First-principles data

Formula  Method  Remark  Result
AlAs, doped with 10^17.2 cm⁻³ Be and 10^19.1 cm⁻³ Te, grown at 900 °C with anion share 0.1  VASP (PBEsol)  an upper limit  log10 of the hole concentration in cm⁻³ 0.0000
aluminum-doped 4H-SiC with a doping concentration of 10^20.5 cm⁻³, grown at 2200 °C and anion share 1  Ours   (r²SCAN)  -  log10 of the hole concentration in cm⁻³ 20.50; acceptor transition level relative to the VBM 0.160 eV; dopant supersaturation -0.153 eV
CuGaS2, doped with 10^20.7 cm⁻³ Zn, grown at 650 °C with anion share 1 and copper share 0.75  VASP (PBEsol with hybrid band edges)  -  log10 of the hole concentration in cm⁻³ 15.50; acceptor transition level relative to the VBM 0.166 eV; log10 of the number of compensating elementary charges per cm³ 20.07; log₁₀ of the solubility C_sol in cm⁻³ 21.22; dopant supersaturation -0.100 eV
GaAs doped to 10^20.5 cm⁻³ with beryllium and grown at 1000 °C with the anion chemical potential a fraction 0.67 of the way from the anion-poor to the anion-rich limit  VASP (PBEsol with hybrid band edges)  -  log10 of the hole concentration in cm⁻³ 20.31; acceptor transition level relative to the VBM 0.0202 eV; log₁₀ of the solubility C_sol in cm⁻³ 20.71; dopant supersaturation -0.0481 eV